First-principles data

An In atom (with a share of the trapped electrons; neighbours O at 2.10, 2.18, 2.26, 2.26 and 2.33 Å; nearest metal In at 3.13 Å; 1.9 Å from the defect) at an O vacancy (charge 0; the missing O was bonded to 4 In; nearest metals In at 1.8 Å, In at 1.9 Å, In at 2.4 Å, In at 2.5 Å and Ga at 3.5 Å) in amorphous ternary oxide containing indium and gallium in a mole ratio of 2 to 1 was studied in r2SCAN meta-GGA (remark: a learned potential made the glass), where its gain of s electrons in the atom's sphere (relative to the same atom without the defect) equals 0.07.
Within r2SCAN meta-GGA, a Ga atom (with a share of the trapped electrons; neighbours O at 1.89, 1.90 and 1.94 Å; nearest metal Ga at 2.49 Å; 1.51 Å from the defect) at an O vacancy (charge 0; the missing O was bonded to 3 Ga; nearest metals Ga at 1.5 Å, Ga at 1.5 Å, Ga at 2.4 Å, Ga at 2.9 Å and Ga at 3.3 Å) in amorphous ternary oxide containing gallium and zinc in a mole ratio of 5 to 1 (remark: a learned potential made the glass) is found to have a gain of s electrons in the atom's sphere (relative to the same atom without the defect) of 0.10.